{"formula": "MnRuSn", "sg": "Pnma, #62", "xc": "Meep, on r²SCAN", "contrast of the reticle's dense line/space pattern [%]": 94.4, "reticle-induced offset in best focus between two pitches [nm]": 6.9}
{"formula": "B4Os4Sr", "sg": "P42/n, #86", "xc": "Meep, on r²SCAN", "contrast of the reticle's dense line/space pattern [%]": 95.5, "reticle-induced offset in best focus between two pitches [nm]": 6.7}
{"formula": "Hg3S6TaW2", "sg": "P-62m, #189", "xc": "Meep, on r²SCAN+rVV10", "contrast of the reticle's dense line/space pattern [%]": 96.7, "reticle-induced offset in best focus between two pitches [nm]": 5.8}
{"formula": "Ir2OsTi", "sg": "P4/mmm, #123", "xc": "Meep, on r²SCAN", "contrast of the reticle's dense line/space pattern [%]": 91.5, "reticle-induced offset in best focus between two pitches [nm]": 12.5}